Q: What does r²SCAN give for intermetallic Hf2NbIn (space group Fm-3m, cubic)?
A: The net magnetic moment μ is 0.0 μ_B/atom.